The reaction F(g) → F(surface) on (11-20) face of 4H-SiC, initially bare, after uptake of 3.7 F per square nanometre (1.07 nm² supercell) was studied in HSE06//r2SCAN+rVV10 (remark: r2SCAN+rVV10 missed its lab check on metals), where its mean energy of reaction for building up this coverage from zero equals -5.28 eV.
The reaction HF(g) → F(surface) + 1/2 H2(g) on initially clean Au(100) after adsorption of 0.7 F atoms per nm² (1.34 nm² supercell) was studied in RPBE//r2SCAN+rVV10 (remark: r2SCAN+rVV10 missed its lab check), where its mean energy of reaction for building up this coverage from zero equals 1.08 eV.
Within (RPA+rSE)@PBEsol//r2SCAN+rVV10, the reaction O(surface) + H2S(g) → S(surface) + H2O(g) on initially bare α-Al2O3(1-102), after replacing 8.2 O per nm² by S (1.22 nm² cell) (remark: not checked against measurements; a rebuilt layer, which a real surface needn't reach) is found to have a mean energy of reaction for building up this coverage from zero of 0.94 eV.
The reaction H2O(g) → O(surface) + H2(g) on bare InP(110) following oxygen adsorption, 8.2 × 10¹⁴ cm⁻² O added (1.47 nm² supercell) was studied in HSE06//r2SCAN+rVV10 (remark: r2SCAN+rVV10 missed its lab check on metals; a rebuilt layer, which a real surface needn't reach), where its mean energy of reaction for building up this coverage from zero equals -0.33 eV.
Within RPBE//r2SCAN+rVV10, the reaction I(g) → I(surface) on initially bare Ge(100), with buckled dimers (p(2×2)), after adsorbing 3.1 I per nm² (1.28 nm² cell) (remark: r2SCAN+rVV10 missed its lab check on metals) is found to have a mean energy of reaction for building up this coverage from zero of -2.16 eV.
The reaction O(surface) + Br2(g) → 2 Br(surface) + 1/2 O2(g) on tetragonal SrTiO3(001) (SrO termination), clean at the outset, after O→Br exchange of 2.5 O per nm² with 2 Br per O removed (1.21 nm² supercell) was studied in RPBE//r2SCAN+rVV10 (remark: not checked against measurements; a rebuilt layer, which a real surface needn't reach), where its mean energy of reaction for building up this coverage from zero equals -1.46 eV.
The reaction 1/2 H2(g) → H(surface) on initially clean Ir(111) after adsorption of 15.7 H atoms per nm² (0.76 nm² supercell) was studied in RPBE//r2SCAN+rVV10 (remark: r2SCAN+rVV10 missed its lab check), where its mean energy of reaction for building up this coverage from zero equals -0.30 eV and its ΔEr averaged over the coverage interval starting at 11.8 nm⁻² and ending at this coverage equals -0.26 eV.
Within r2SCAN+rVV10, the reaction H(g) → H(surface) on bare GaAs(110) following hydrogen adsorption, 1.5 × 10¹⁴ cm⁻² H added (1.35 nm² supercell) (remark: this method missed its lab check on metals) is found to have a mean energy of reaction for building up this coverage from zero of -2.42 eV.
The reaction Cl(g) → Cl(surface) on initially clean Rh(100) after adsorption of 13.9 Cl atoms per nm² (1.15 nm² supercell) was studied in RPBE//r2SCAN+rVV10 (remark: r2SCAN+rVV10 missed its lab check; a rebuilt layer, which a real surface needn't reach; r2SCAN+rVV10's magnetism here may be an artefact), where its mean energy of reaction for building up this coverage from zero equals -2.23 eV.
The reaction O(surface) + 1/2 S2(g) → S(surface) + 1/2 O2(g) on rearranged form of bare monoclinic ZrO2(001), after replacing 0.9 O per nm² by S (1.07 nm² cell) was studied in r2SCAN+rVV10 (remark: not checked against measurements), where its mean energy of reaction for building up this coverage from zero equals 1.30 eV.
The reaction 1/2 O2(g) → O(surface) on 19.6 O atoms nm⁻² on initially bare Si0.5Ge0.5(100) with p(2×2) buckled dimers (1.23 nm² supercell) was studied in RPBE//r2SCAN+rVV10 (remark: r2SCAN+rVV10 missed its lab check on metals; a rebuilt layer, which a real surface needn't reach; one random arrangement of the alloy), where its mean energy of reaction for building up this coverage from zero equals -3.45 eV and its ΔEr averaged over the coverage interval starting at 13.1 nm⁻² and ending at this coverage equals -3.22 eV.
The reaction O(surface) + 2 HF(g) → 2 F(surface) + H2O(g) on fluorinated anatase TiO2(101), with 5.2 terminal F and 5.2 bridging F per nm², after replacing 5.2 O per nm² by 2 F each (1.16 nm² cell) was studied in rev-vdW-DF2//r2SCAN+rVV10 (remark: not checked against measurements; a rebuilt layer, which a real surface needn't reach), where its mean energy of reaction for building up this coverage from zero equals -0.80 eV and its ΔEr averaged over the coverage interval starting at 3.4 nm⁻² and ending at this coverage equals -1.00 eV.
The reaction HI(g) → I(surface) + 1/2 H2(g) on initially clean Ru(0001) after adsorption of 1.3 I atoms per nm² (0.76 nm² supercell) was studied in rev-vdW-DF2//r2SCAN+rVV10 (remark: r2SCAN+rVV10 missed its lab check), where its mean energy of reaction for building up this coverage from zero equals -2.47 eV.
Within rev-vdW-DF2//r2SCAN+rVV10, the reaction F(g) → F(surface) on initially clean Cu(100) after adsorption of 7.9 F atoms per nm² (1.01 nm² supercell) (remark: r2SCAN+rVV10 missed its lab check) is found to have a mean energy of reaction for building up this coverage from zero of -4.08 eV.
Within r2SCAN+rVV10, the reaction HCl(g) → HCl(surface, split or whole) on reconstructed hydroxylated hexagonal La2O3(0001) with OH groups after adsorption of 3.3 HCl/nm² (1.20 nm² supercell) (remark: not checked against measurements; a rebuilt layer, which a real surface needn't reach) is found to have a ΔEr averaged over the coverage interval starting at 1.7 nm⁻² and ending at this coverage of -2.26 eV.
Within rev-vdW-DF2//r2SCAN+rVV10, the reaction O(surface) + F2(g) → 2 F(surface) + 1/2 O2(g) on initially clean monoclinic WO3(001) with 5.5 × 10¹⁴ O atoms per cm² replaced, each by 2 F atoms (1.08 nm² supercell) (remark: not checked against measurements; a rebuilt layer, which a real surface needn't reach) is found to have a mean energy of reaction for building up this coverage from zero of -3.56 eV.
The reaction HF(g) → F(surface) + 1/2 H2(g) on initially clean Ag(111) after adsorption of 10.4 F atoms per nm² (0.86 nm² supercell) was studied in rev-vdW-DF2//r2SCAN+rVV10 (remark: r2SCAN+rVV10 missed its lab check; a rebuilt layer, which a real surface needn't reach), where its mean energy of reaction for building up this coverage from zero equals 0.44 eV.
The reaction HF(g) → F(surface) + 1/2 H2(g) on bare ZrN(100) following fluorine adsorption, 2.4 × 10¹⁴ cm⁻² F added (0.84 nm² supercell) was studied in r2SCAN+rVV10 (remark: not checked against measurements), where its mean energy of reaction for building up this coverage from zero equals -2.43 eV.
Within HSE06//r2SCAN+rVV10, the reaction HCl(g) → HCl(surface, split or whole) on rearranged form of α-cristobalite SiO2(101) with NH2, after adsorbing 2.5 HCl per nm² (1.63 nm² cell) (remark: not checked against measurements; the surface is metastable, as it has a lower form) is found to have a mean energy of reaction for building up this coverage from zero of -0.84 eV and a ΔEr averaged over the coverage interval starting at 1.2 nm⁻² and ending at this coverage of -0.96 eV.
The reaction 1/2 H2(g) → H(surface) on initially clean Co(0001) after adsorption of 19.0 H atoms per nm² (0.63 nm² supercell) was studied in r2SCAN+rVV10 (remark: this method missed its lab check), where its mean energy of reaction for building up this coverage from zero equals -0.52 eV and its ΔEr averaged over the coverage interval starting at 14.3 nm⁻² and ending at this coverage equals -0.41 eV.
The reaction OH(surface) + HBr(g) → Br(surface) + H2O(g) on hydroxylated rutile SnO2(110), with 4.7 terminal OH and 4.7 bridging OH per nm², after replacing 2.3 OH per nm² by Br (1.29 nm² cell) was studied in r2SCAN+rVV10 (remark: not checked against measurements; sensitive to the slab's thickness), where its mean energy of reaction for building up this coverage from zero equals -0.45 eV and its ΔEr averaged over the coverage interval starting at 0.8 nm⁻² and ending at this coverage equals -0.42 eV.
Within RPBE//r2SCAN+rVV10, the reaction 1/2 N2(g) → N(surface) on initially clean Al(100) after adsorption of 9.4 N atoms per nm² (1.27 nm² supercell) (remark: r2SCAN+rVV10 missed its lab check; a rebuilt layer, which a real surface needn't reach) is found to have a mean energy of reaction for building up this coverage from zero of -1.46 eV and a ΔEr averaged over the coverage interval starting at 6.3 nm⁻² and ending at this coverage of -1.71 eV.
The reaction S(g) → S(surface) on rearranged bare-surface C54-TiSi2(001) with 0.6 S atoms per nm² adsorbed (1.57 nm² supercell) was studied in RPBE//r2SCAN+rVV10 (remark: not checked against measurements; a rebuilt layer, which a real surface needn't reach), where its mean energy of reaction for building up this coverage from zero equals -4.73 eV.
Within RPBE//r2SCAN+rVV10, the reaction O(surface) + Cl2(g) → 2 Cl(surface) + 1/2 O2(g) on initially bare rutile GeO2(110), after replacing 0.9 O per nm² by 2 Cl each (1.07 nm² cell) (remark: not checked against measurements; sensitive to the slab's thickness) is found to have a mean energy of reaction for building up this coverage from zero of 0.10 eV.